Simulation summary

| formula | space group | case | theory | remark | result |
|---|---|---|---|---|---|
| MgLaAgIn | F-43m, No. 216 | (110) surface plane, t_film = 12.9 Å | DFT-PBEsol | - | work function 3.53 eV |
| Fe8Zn | I4/mmm, No. 139 | (100) surface plane, t_film = 8.4 Å | hybrid DFT (HSE06) | - | magnetic moment 2.62 μB/atom |
| SnGe2Se2Te | Cmc21, No. 36 | (110) surface plane, t_film = 17.1 Å | hybrid DFT (HSE06) | - | surface energy 0.03 J/m2 |
| Mo3S3Se2Te | P1, No. 1 | neutral missing sulfur atom (v_S) (site 2 of 3), 36-atom supercell, elemental reference states | HSE06+D3(BJ) | doubtful: it includes the strain energy of another functional's geometry | formation energy 3.85 eV |
| CaNiIn4 | Cmcm, No. 63 | - | r2SCAN+rVV10 | - | computed band gap 0.00 eV |
| Mg4LaIr2 | P42/mnm, No. 136 | (001) surface plane, t_film = 10.0 Å | DFT (r2SCAN) | - | work function 3.60 eV |
| K2CuNbSe4 | Fddd, No. 70 | - | PET-MAD-S 1.6 (machine-learned potential) | - | volume 29.5 Å³/atom |
| orthorhombic Ba2SiO4 | - | chromium-for-silicon substitution (Cr_Si), 1-in-4 replacement | r2SCAN+rVV10 | - | substitution energy 3.50 eV |